formula & space group & case & method & substitution energy E_sub [eV] \\
\hline
Fe5Ge3 & C2/c & Co substituting for Fe (site 1 of 3), 1 in 20 & r²SCAN & -0.07 \\